{"formula": "Nb2Mn3Ir", "sg": "P6_3/mmc, #194", "case": "neutral manganese monovacancy (V_Mn), 36 atoms per supercell, pure elements as reference", "xc": "r²SCAN", "remark": "doubtful: the cells may be in different spin or electronic states, so their differences needn't come from the stated change", "defect formation energy [eV]": -0.95}
{"formula": "CoSeBr", "sg": "Pmmn", "case": "sheet, 1 layer", "xc": "r²SCAN+rVV10", "E_vac − EF [eV]": 6.06}
{"formula": "MgPtPd4", "sg": "Cmmm", "case": "(010) surface, 5.8 Å film", "xc": "HISS", "remark": "doubtful: it includes the strain energy of another functional's geometry", "γ_surf [J m⁻²]": 1.48}
{"formula": "SnGe2N4", "sg": "Fd-3m", "case": "neutral N vacancy, 28-atom cell", "xc": "TASK", "calculated maximum gap around the Fermi energy [eV]": 1.890, "calculated HOMO-LUMO energy gap ΔEHL [eV]": 0.000}